optB88-vdW//rev-vdW-DF2 run on reaction Pt(CH3)2(CO)2* → Pt(CH3)(CO)2* + CH3* on Si-terminated PtSi(011) (axes b < a < c) precovered with 17.7 Pt per nm², supercell area of 1.58 nm² (remark: the same calculation in rev-vdW-DF2 missed its lab check on clean surfaces' barriers; the clean surface's value is doubtful) finished: ΔE_a,app (covered − clean), with gas-phase reference states = -0.90 eV
DFT-r2SCAN run on rhombohedral lanthanum aluminium oxide, pair made of interstitial H and a Sr-on-La substitution, charge 0, C1 symmetry, local vibrational mode: the 2nd highest of 3, a bend or wag of H across its bond to O finished: deuterium isotopic shift Δν in the harmonic approximation (D substituted for the defect H) = -314.6 cm-1, harmonic isotopic frequency ratio ω_H/ω_D (D substituted for the H atom of the defect) = 1.379
DFT-r2SCAN run on amorphous InZnO_x (In/Zn = 1/3), O atom (bonded to 1 In and 3 Zn; 3.02 Å from the defect) at an O vacancy (charge 0; the missing O was bonded to 1 In and 3 Zn; nearest metals Zn at 1.6 Å, Zn at 1.8 Å, Zn at 1.8 Å, In at 2.6 Å and Zn at 3.1 Å) (remark: such values missed their lab check; a learned potential made the glass) finished: nuclear quadrupole coupling constant C_Q of ¹⁷O = 2.63 MHz, asymmetry η_Q of the quadrupole coupling tensor = 0.74
r²SCAN + Landauer transport run on Co substituting for Al at the Σ9 (221)[1-10] symmetric tilt grain boundary in CsCl-type NiAl, 1.35 solute atoms per nm² (remark: this method missed its lab check on pure metals' clean boundaries; a lower structure may exist; what a magnetic solute adds depends strongly on the functional; may not be converged) finished: spin-up areal resistance = 2.21 fΩ m², AR_↓ = 2.58 fΩ m²